Computed values

Task: estimate the r2SCAN+rVV10 result for tetrakis(dimethylamido)hafnium adsorbed on a full inhibitor layer of benzotriazole (bound by benzotriazole + OH* → C6H4N3* + H2O; 2.1 per nm²) on a-SiO<sub>2</sub> (4.1 OH/nm²) (simulation cell cross-section 1.45 nm²) (remark: not checked against measurements; one patch of a glass that a learned potential made; the slab has a lower form).
Answer: molecular adsorption energy (negative if bound) -0.86 eV

Task: estimate the HSE06-D3(BJ)//r2SCAN+rVV10 result for BCl3 adsorbed on a-HfO<sub>2</sub> (6.7 OH/nm²) (simulation cell cross-section 1.19 nm²) (remark: not checked against measurements; includes a surface proton's move; one patch of a glass that a learned potential made).
Answer: molecular adsorption energy (negative if bound) -2.40 eV

Task: estimate the rev-vdW-DF2//r2SCAN+rVV10 result for Mo(CO)6 adsorbed on a full inhibitor layer of bis(dimethylamino)dimethylsilane (bound by SiMe2(NMe2)2 → SiC4H12N* + C2H6N*; 1.3 per nm²) on bare (110) face of tungsten (simulation cell cross-section 1.48 nm²) (remark: not checked against measurements; it binds more strongly between the inhibitors).
Answer: molecular adsorption energy (negative if bound) -0.35 eV

Q: What does rev-vdW-DF2//r2SCAN+rVV10 give for Mo(CO)6 adsorbed on a full inhibitor layer of pyridine (bound by pyridine → pyridine*; 0.9 per nm²) on a-Al<sub>2</sub>O<sub>3</sub> (7.2 OH/nm²) (simulation cell cross-section 1.11 nm²) (remark: not checked against measurements; one patch of a glass that a learned potential made; the slab has a lower form)?
A: The molecular adsorption energy (negative if bound) is -0.70 eV.

Q: What does rev-vdW-DF2//r2SCAN+rVV10 give for RuO4 adsorbed on a full inhibitor layer of methanesulfonic acid (bound by MeSO3H → CH3SO3* + ½ H2; 5.7 per nm²) on bare (0001) face of ruthenium (simulation cell cross-section 1.57 nm²) (remark: not checked against measurements; the adsorbed precursor is ionized, so this holds only at about one per cell)?
A: The molecular adsorption energy (negative if bound) is -1.52 eV.

Q: What does r2SCAN+rVV10 give for bis(ethylbenzene)molybdenum adsorbed on clean (100)-oriented TiN surface (simulation cell cross-section 1.16 nm²) (remark: not checked against measurements; a structure isn't fully relaxed)?
A: The molecular adsorption energy (negative if bound) is -1.26 eV.

Q: What does optB88-vdW//r2SCAN+rVV10 give for dicarbonyl(methylcyclopentadienyl)(nitrosyl)molybdenum adsorbed on a full inhibitor layer of acetylacetone (enol) (bound by Hacac + NH2* → C5H7O2* + NH3; 3.4 per nm²), less one molecule per cell, on a-Si<sub>3</sub>N<sub>4</sub> with an areal density of 4.3 per nm² for NH<sub>2</sub> and 4.3 per nm² for NH (simulation cell cross-section 1.16 nm²) (remark: not checked against measurements; one patch of a glass that a learned potential made; the slab has a lower form)?
A: The molecular adsorption energy (negative if bound) is -1.03 eV.

Q: What does optB88-vdW//r2SCAN+rVV10 give for Mo(C6H6)2 adsorbed on a full inhibitor layer of aniline (bound by aniline → C6H6N* + ½ H2; 2.6 per nm²), less one molecule per cell, on bare (110) face of molybdenum (simulation cell cross-section 1.54 nm²) (remark: not checked against measurements; a structure isn't fully relaxed)?
A: The molecular adsorption energy (negative if bound) is -1.17 eV.